Compound  Space group  System  Theory  Surface energy σ [J m-2]
tetragonal Rb2AgIn7  P4mm  (001) slab  DFT-r2SCAN  0.45